Calculated properties

formula; space group; functional; frequency of the lowest Γ-point optical mode (negative values denote imaginary frequencies) [1/cm]
MnWV4; F-43m; r2SCAN meta-GGA; 165.1